DFT results

Within DD-r²SCAN, interstitial W in monoclinic HfO2 [P21/c] (net spin 0 μB at charge +4 and 1 μB at charge +3) (remark: the spin is unsure; a lower electronic state was found; an unsure charge correction; the host also self-traps holes; such values missed their lab check) is found to have a full width at half maximum of the emission band at 0 K for hole capture at charge +3 of 0.51 eV. Within PBEsol ΔSCF on r²SCAN+rVV10 geometries, an N atom (in C7H13HfN2; bonded to 2 C and Hf; accepting an H bond from O) of the adsorbed product of the step O-Hf(C5H5)(NMe2)2* + NH3 → O-Hf(C5H5)(NH2)(NMe2)* + HNMe2 (earlier: HfCp(NMe2)3 binds at O-H and loses NMe2 as HNMe2) on OH-terminated α-cristobalite SiO2(101) bearing 4.9 single Si–OH groups per square nanometer (θ = 0.61 nm⁻²) (remark: not checked against measurements; the product may have lower forms) is found to have a N 1s core-level shift (CLS) vs. N bonded to 2 C and Hf in gas-phase CpHf(NMe2)3, averaged over 3 such atoms of 0.65 eV.